First-principles data

According to r²SCAN+U shifted to the HSE06 gap, Ag₂NiAlF₇ (Imma) has a static index of refraction (electronic only) of 1.56, a high-frequency dielectric constant of 2.43, a 589 nm refractive index of 1.57, a long-wavelength refractive-index anisotropy of 0.003, a Δn(589 nm) of 0.003 and a V_d of 65.
At the r²SCAN+rVV10 shifted to the HSE06 gap level, K2PbS2 (P21/c) shows a static index of refraction (electronic only) of 2.21, a high-frequency dielectric constant of 4.90, a 589 nm refractive index of 2.43, a long-wavelength refractive-index anisotropy of 0.113, a Δn(589 nm) of 0.132 and a direct-transition absorption onset at α = 1 × 10⁴ cm⁻¹ of 2.54 eV.
According to r²SCAN+rVV10 shifted to the HSE06 gap, AgBi₂Se₃Cl (P2₁/m) has a static index of refraction (electronic only) of 3.57, a high-frequency dielectric constant of 12.7, a 589 nm refractive index of 4.71, a long-wavelength refractive-index anisotropy of 0.519, a Δn(589 nm) of 1.303 and a direct-transition absorption onset at α = 1 × 10⁴ cm⁻¹ of 1.69 eV.
At the r²SCAN+U+rVV10 shifted to the HSE06 gap level, Ni₂CoCl₆ (C2/m) shows a static index of refraction (electronic only) of 1.91, a high-frequency dielectric constant of 3.65, a 589 nm refractive index of 1.95, a long-wavelength refractive-index anisotropy of 0.069, a Δn(589 nm) of 0.076 and a V_d of 31.
At the r²SCAN+rVV10 shifted to the HSE06 gap level, C₁₂H₁₈N₄O₆ (P2₁/c) shows a static index of refraction (electronic only) of 1.77, a high-frequency dielectric constant of 3.12, a 589 nm refractive index of 1.87, a long-wavelength refractive-index anisotropy of 0.365, a Δn(589 nm) of 0.516 and a V_d of 8.1.
At the r²SCAN+rVV10 shifted to the HSE06 gap level, TiOS (P2₁/m) shows a static index of refraction (electronic only) of 2.78, a high-frequency dielectric constant of 7.75, a 589 nm refractive index of 2.96, a long-wavelength refractive-index anisotropy of 0.653, a Δn(589 nm) of 0.825 and a direct-transition absorption onset at α = 1 × 10⁴ cm⁻¹ of 1.59 eV.
At the r²SCAN shifted to the HSE06 gap level, cubic rubidium perchlorate (F4̄3m) shows a static index of refraction (electronic only) of 1.51, a high-frequency dielectric constant of 2.27, a 589 nm refractive index of 1.52, a V_d of 77, a direct-transition absorption onset at α = 1 × 10⁴ cm⁻¹ of 8.93 eV and a calculated absorption onset relative to the band gap of 1.70 eV. In the lab, RbClO4 (orthorhombic) shows a refractive index of 1.4701 (at 589 nm, single value).
At the r²SCAN+rVV10 shifted to the HSE06 gap level, C13H9N3O (Cc) shows a static index of refraction (electronic only) of 2.11, a high-frequency dielectric constant of 4.46, a 589 nm refractive index of 2.68, a long-wavelength refractive-index anisotropy of 1.249, a Δn(589 nm) of 2.353 and a direct-transition absorption onset at α = 1 × 10⁴ cm⁻¹ of 2.36 eV.
According to r²SCAN shifted to the HSE06 gap, CaAg2ZrF8 (I-4) has a static index of refraction (electronic only) of 1.60, a high-frequency dielectric constant of 2.56, a 589 nm refractive index of 1.61, a long-wavelength refractive-index anisotropy of 0.000, a Δn(589 nm) of 0.001 and a V_d of 60.
At the r²SCAN shifted to the HSE06 gap level, LiAgCl₂ (P4̄m2) shows a static index of refraction (electronic only) of 1.72, a high-frequency dielectric constant of 2.95, a 589 nm refractive index of 1.74, a long-wavelength refractive-index anisotropy of 0.024, a Δn(589 nm) of 0.026 and a V_d of 37.
According to r²SCAN+rVV10 shifted to the HSE06 gap, In₅As₃S₃ (Pmm2) has a static index of refraction (electronic only) of 2.83, a high-frequency dielectric constant of 8.03, a 589 nm refractive index of 3.10, a long-wavelength refractive-index anisotropy of 0.036, a Δn(589 nm) of 0.241 and a direct-transition absorption onset at α = 1 × 10⁴ cm⁻¹ of 1.24 eV.
At the r²SCAN+rVV10 shifted to the HSE06 gap level, Cs3NdSm2Te6 (C2/m) shows a static index of refraction (electronic only) of 2.48, a high-frequency dielectric constant of 6.15, a 589 nm refractive index of 2.81, a long-wavelength refractive-index anisotropy of 0.129, a Δn(589 nm) of 0.253 and a direct-transition absorption onset at α = 1 × 10⁴ cm⁻¹ of 2.63 eV.
At the r²SCAN+rVV10 shifted to the HSE06 gap level, Fr4KBr5 (I4/m) shows a static index of refraction (electronic only) of 1.65, a high-frequency dielectric constant of 2.72, a 589 nm refractive index of 1.68, a long-wavelength refractive-index anisotropy of 0.001, a Δn(589 nm) of 0.001 and a V_d of 37.
At the r²SCAN shifted to the HSE06 gap level, platinum tetrafluoride (P2₁2₁2₁) shows a static index of refraction (electronic only) of 1.91, a high-frequency dielectric constant of 3.67, a 589 nm refractive index of 1.98, a long-wavelength refractive-index anisotropy of 0.073, a Δn(589 nm) of 0.090 and a V_d of 15.
According to r²SCAN shifted to the HSE06 gap, CmMnAsO (P4/nmm) has a static index of refraction (electronic only) of 3.08, a high-frequency dielectric constant of 9.48, a 589 nm refractive index of 3.51, a long-wavelength refractive-index anisotropy of 0.309, a Δn(589 nm) of 0.333 and a direct-transition absorption onset at α = 1 × 10⁴ cm⁻¹ of 1.56 eV.
According to r²SCAN+rVV10 shifted to the HSE06 gap, K₂Na₂HgSb₂ (R3̄m) has a static index of refraction (electronic only) of 2.46, a high-frequency dielectric constant of 6.07, a 589 nm refractive index of 3.04, a long-wavelength refractive-index anisotropy of 0.747, a Δn(589 nm) of 1.335 and a direct-transition absorption onset at α = 1 × 10⁴ cm⁻¹ of 1.88 eV.
At the r²SCAN shifted to the HSE06 gap level, Lu11Y5O24 (P1) shows a static index of refraction (electronic only) of 1.91, a high-frequency dielectric constant of 3.67, a 589 nm refractive index of 1.94, a long-wavelength refractive-index anisotropy of 0.001, a Δn(589 nm) of 0.002 and a V_d of 47.
According to r²SCAN shifted to the HSE06 gap, PrSc₃S₆ (P2₁/m) has a static index of refraction (electronic only) of 2.71, a high-frequency dielectric constant of 7.35, a 589 nm refractive index of 3.02, a long-wavelength refractive-index anisotropy of 0.042, a Δn(589 nm) of 0.102 and a direct-transition absorption onset at α = 1 × 10⁴ cm⁻¹ of 2.12 eV.
At the r²SCAN+U shifted to the HSE06 gap level, Fe₈SiO₁₂ (P2₁/m) shows a static index of refraction (electronic only) of 2.32, a high-frequency dielectric constant of 5.39, a 589 nm refractive index of 2.24, a long-wavelength refractive-index anisotropy of 0.429, a Δn(589 nm) of 1.402 and a direct-transition absorption onset at α = 1 × 10⁴ cm⁻¹ of 1.46 eV.
At the r²SCAN shifted to the HSE06 gap level, NaPbYF₆ (P4₂nm) shows a static index of refraction (electronic only) of 1.53, a high-frequency dielectric constant of 2.35, a 589 nm refractive index of 1.55, a long-wavelength refractive-index anisotropy of 0.032, a Δn(589 nm) of 0.032 and a V_d of 48.
According to r²SCAN+U shifted to the HSE06 gap, CaLa₃Mn₄O₁₀ (Pc) has a static index of refraction (electronic only) of 2.23, a high-frequency dielectric constant of 4.97, a 589 nm refractive index of 2.25, a long-wavelength refractive-index anisotropy of 0.287, a Δn(589 nm) of 0.538 and a direct-transition absorption onset at α = 1 × 10⁴ cm⁻¹ of 2.01 eV.
At the r²SCAN+rVV10 shifted to the HSE06 gap level, KNa₂CeCl₈ (P2/m) shows a static index of refraction (electronic only) of 2.11, a high-frequency dielectric constant of 4.46, a long-wavelength refractive-index anisotropy of 0.981, a Δn(589 nm) of 0.475, a direct-transition absorption onset at α = 1 × 10⁴ cm⁻¹ of 1.82 eV and a calculated absorption onset relative to the band gap of 0.00 eV.
According to r²SCAN+rVV10 shifted to the HSE06 gap, C₆H₁₇Ag₂N₃O₅S₂ (P2₁) has a static index of refraction (electronic only) of 1.82, a high-frequency dielectric constant of 3.33, a 589 nm refractive index of 1.87, a long-wavelength refractive-index anisotropy of 0.052, a Δn(589 nm) of 0.065 and a V_d of 21.
At the r²SCAN shifted to the HSE06 gap level, La2ZnO4 (C2/m) shows a static index of refraction (electronic only) of 1.93, a high-frequency dielectric constant of 3.73, a 589 nm refractive index of 1.97, a long-wavelength refractive-index anisotropy of 0.027, a Δn(589 nm) of 0.028 and a V_d of 37.
According to r²SCAN+rVV10 shifted to the HSE06 gap, C11H13NO3S (P-1) has a static index of refraction (electronic only) of 1.74, a high-frequency dielectric constant of 3.02, a 589 nm refractive index of 1.77, a long-wavelength refractive-index anisotropy of 0.349, a Δn(589 nm) of 0.391 and a V_d of 27.
At the r²SCAN shifted to the HSE06 gap level, K₄BiTa₃O₁₂ (Im3̄m) shows a static index of refraction (electronic only) of 2.10, a high-frequency dielectric constant of 4.39, a 589 nm refractive index of 2.17, a direct-transition absorption onset at α = 1 × 10⁴ cm⁻¹ of 3.40 eV, a calculated absorption onset relative to the band gap of 1.09 eV and a direct-transition absorption onset at α = 10 × 10⁴ cm⁻¹ of 4.20 eV.
At the r²SCAN+rVV10 shifted to the HSE06 gap level, C6H6BiCl4N3 (P-1) shows a static index of refraction (electronic only) of 1.90, a high-frequency dielectric constant of 3.60, a 589 nm refractive index of 1.96, a long-wavelength refractive-index anisotropy of 0.258, a Δn(589 nm) of 0.296 and a V_d of 19.
At the r²SCAN+rVV10 shifted to the HSE06 gap level, WMoSe₃S (P6̄m2) shows a static index of refraction (electronic only) of 3.52, a high-frequency dielectric constant of 12.4, a 589 nm refractive index of 4.39, a long-wavelength refractive-index anisotropy of 0.735, a Δn(589 nm) of 1.545 and a direct-transition absorption onset at α = 1 × 10⁴ cm⁻¹ of 1.85 eV.
At the r²SCAN+rVV10 shifted to the HSE06 gap level, CdBeTe2 (Pmn21) shows a static index of refraction (electronic only) of 2.67, a high-frequency dielectric constant of 7.14, a 589 nm refractive index of 2.91, a long-wavelength refractive-index anisotropy of 0.112, a Δn(589 nm) of 0.146 and a direct-transition absorption onset at α = 1 × 10⁴ cm⁻¹ of 2.73 eV.
At the r²SCAN+rVV10 shifted to the HSE06 gap level, C₉H₅N (P1̄) shows a static index of refraction (electronic only) of 1.99, a high-frequency dielectric constant of 3.96, a 589 nm refractive index of 2.11, a long-wavelength refractive-index anisotropy of 1.048, a Δn(589 nm) of 1.255 and a direct-transition absorption onset at α = 1 × 10⁴ cm⁻¹ of 3.95 eV.
According to r²SCAN shifted to the HSE06 gap, GeIrTe (P2₁/c) has a static index of refraction (electronic only) of 4.04, a high-frequency dielectric constant of 16.3, a 589 nm refractive index of 4.96, a long-wavelength refractive-index anisotropy of 0.385, a Δn(589 nm) of 0.708 and a direct-transition absorption onset at α = 1 × 10⁴ cm⁻¹ of 1.66 eV.
At the r²SCAN+rVV10 shifted to the HSE06 gap level, Ba₃FeUS₆ (R3̄c) shows a static index of refraction (electronic only) of 2.34, a high-frequency dielectric constant of 5.47, a 589 nm refractive index of 2.49, a long-wavelength refractive-index anisotropy of 0.213, a Δn(589 nm) of 0.337 and a direct-transition absorption onset at α = 1 × 10⁴ cm⁻¹ of 2.36 eV.